Computed values

At the B3LYP-D4/C-PCM with no outer waters level, aqueous [CoCl5(H2O)]²⁻ (octahedral, singlet) (remark: a closed shell was kept, though an open one is lower; a species may have a lower form) shows an O–H distance for the bond involving the most positive hydrogen atom of 0.976 Å, a zero-point vibrational energy of 82.2 kJ/mol and a coordination number of cobalt of 6.

At the B3LYP-D4/C-PCM with no outer waters level, Co(CH₃S)(H₂O)₅⁺ (aq) (octahedral, quartet, ligand bound by 1 thiol S; ligand, in any protonation state: methanethiolate) shows an O–H distance for the bond involving the most positive hydrogen atom of 0.970 Å, a zero-point vibrational energy of 419.7 kJ/mol and a coordination number of cobalt of 6.

At the B3LYP-D4/C-PCM with no outer waters level, Cu(NH₃)(H₂O)₂⁺ (aq) (distorted T-shaped, singlet) shows an O–H distance for the bond involving the most positive hydrogen atom of 0.971 Å, a zero-point vibrational energy of 224.5 kJ/mol and a coordination number of copper of 3.

According to B3LYP-D4/C-PCM with no outer waters, aqueous [Hf(C2H6O7P2)(H2O)6]²⁺ (square antiprismatic, singlet, ligand bound by 2 phosphoryl O, protonated at alcohol O and phosphoryl O ×2; ligand, in any protonation state: 1-hydroxyethane-1,1-diphosphonate) has an O–H distance for the bond involving the most positive hydrogen atom of 0.972 Å, a zero-point vibrational energy of 682.5 kJ/mol and a coordination number of hafnium of 8.

At the B3LYP-D4/C-PCM with no outer waters level, Ce(C₃H₂O₄)(H₂O)₈⁺ (aq) (tricapped trigonal prismatic, doublet, ligand bound by 1 carboxyl O; ligand, in any protonation state: malonate) shows an O–H distance for the bond involving the most positive hydrogen atom of 0.970 Å, a zero-point vibrational energy of 646.0 kJ/mol and a coordination number of cerium of 9.

According to B3LYP-D4/C-PCM with no outer waters, [NiF₃(OH)(H₂O)₂]2- (solvent: water) (distorted octahedral, triplet) (remark: a species may have a lower form) has an O–H distance for the bond involving the most positive hydrogen atom of 0.969 Å, a zero-point vibrational energy of 169.9 kJ/mol and a coordination number of nickel of 6.

At the B3LYP-D4/C-PCM with no outer waters level, aqueous-phase [Sn(H₃SiO₄)(OH)₃(H₂O)₂] (distorted octahedral, singlet, ligand bound by 1 O, protonated at O ×3; ligand, in any protonation state: silicate) shows an O–H distance for the bond involving the most positive hydrogen atom of 0.973 Å, a zero-point vibrational energy of 360.6 kJ/mol and a coordination number of tin of 6.

According to B3LYP-D4/C-PCM with no outer waters, aqueous-phase [Ti(C₃H₆NO₃)(OH)₃(H₂O)] (distorted octahedral, singlet, ligand bound by 1 amine N and 1 carboxyl O, protonated at alcohol O; ligand, in any protonation state: L-serinate) has an O–H distance for the bond involving the most positive hydrogen atom of 0.970 Å, a zero-point vibrational energy of 438.5 kJ/mol and a coordination number of titanium of 6.